* missing O atom near the interface of amorphous Al2O3 with amorphous InGa3Zn2O8, a-InGa3Zn2O8 side, 2.8 Å from interface 2, local coordination 3 Ga + 1 Zn: DFT (r2SCAN) (remark: one site in one model; one charge is only metastable; the glass itself may hold the carrier; a lower structure may be missing; the same calculation in HSE06 missed its lab check) transition level above valence band of amorphous InGa3Zn2O8 (+2/0) 2.26 eV